r2SCAN+rVV10 predicts that Te-Ge-Ga glass (21 at.% Ge and 18 at.% Ga, balance Te) (remark: a learned potential made the glass) has a volumetric mass density of 5.323 g/cm³, a tensile modulus of 24.1 GPa, an average atomic coordination of 2.98, a mean bond length ⟨d⟩ of 2.679 Å and a ΔE_form of -0.101 eV atom⁻¹. r²SCAN predicts that tin zinc indium gallium oxide glass (Sn0.45Zn0.26In0.18Ga0.11O1.595) (remark: a learned potential made the glass) has a low-frequency dielectric constant of 14.7. HSE predicts that Se-As-Sb-Ge glass (24 at.% As, 15 at.% Sb and 6 at.% Ge, balance Se) (remark: a learned potential made the glass) has a theoretical energy gap excluding band tails of 2.06 eV. r2SCAN with HSE06's shift predicts that Se-Ge-Te glass (32 at.% Ge and 29 at.% Te, balance Se) (remark: a learned potential made the glass; this method failed a lab check: Tauc gap, between like materials) has a theoretical Tauc band gap of 0.904 eV. r²SCAN gives amorphous Si71Al29 oxynitride with 39% N (remark: a learned potential made the glass) a low-frequency dielectric constant of 6.80. r2SCAN+rVV10 gives amorphous B54Si22K15Al9 oxide (remark: a learned potential made the glass) a volumetric mass density of 2.142 g/cm³, a tensile modulus of 33.1 GPa, a ⟨CN_cation⟩ of 4.08, a mean bond length ⟨d⟩ of 1.897 Å and a ΔE_form of -2.70 eV atom⁻¹. r²SCAN gives Hf26.8Ba14.4O40.6N18.2 glass (remark: a learned potential made the glass) a low-frequency dielectric constant of 17.8. r²SCAN predicts that silicon phosphorus yttrium oxide glass (Si0.62P0.3Y0.08O2.11) (remark: a learned potential made the glass) has a low-frequency dielectric constant of 4.57. r²SCAN predicts that non-crystalline Fe-Y-B-Si (20 at.% Y, 13 at.% B and 12 at.% Si, balance Fe) (remark: a learned potential made the glass) has a volumetric mass density of 5.930 g/cm³, an average atomic coordination of 11.3, a mean bond length ⟨d⟩ of 2.700 Å and a ΔE_form of -0.0891 eV atom⁻¹. r2SCAN+rVV10 predicts that tantalum zirconium lanthanum oxide glass (Ta0.5Zr0.26La0.24O2.13) (remark: a learned potential made the glass) has a volumetric mass density of 7.057 g/cm³, a tensile modulus of 105 GPa, a ⟨CN_cation⟩ of 6.41, a mean bond length ⟨d⟩ of 2.173 Å and a ΔE_form of -3.39 eV atom⁻¹. r2SCAN with HSE06's shift gives (Al0.75Y0.25)2O3 glass (remark: a learned potential made the glass) a theoretical Tauc band gap of 5.90 eV and a n (λ = 633 nm) of 1.769. r²SCAN gives amorphous Al45Si41Sc14 oxide (remark: a learned potential made the glass) an energy of formation per atom of -3.097 eV atom⁻¹. r²SCAN gives melt-quenched amorphous In-Sn-Zn-Al-O (cation ratio In:Sn:Zn:Al = 44:26:16:14) (remark: a learned potential made the glass) a low-frequency dielectric constant of 14.5. r2SCAN+rVV10 predicts that amorphous As36Ge34Se30 (remark: a learned potential made the glass) has a volumetric mass density of 4.752 g/cm³, a tensile modulus of 32.2 GPa, an average atomic coordination of 3.05, a mean bond length ⟨d⟩ of 2.460 Å and a ΔE_form of -0.0297 eV atom⁻¹. r²SCAN gives Se-Si-Te-Ge glass (28 at.% Si, 21 at.% Te and 5 at.% Ge, balance Se) (remark: a learned potential made the glass) a low-frequency dielectric constant of 8.03. r²SCAN predicts that aluminum tin zinc oxide glass (Al0.39Sn0.32Zn0.29O1.515) (remark: a learned potential made the glass) has a low-frequency dielectric constant of 11.5.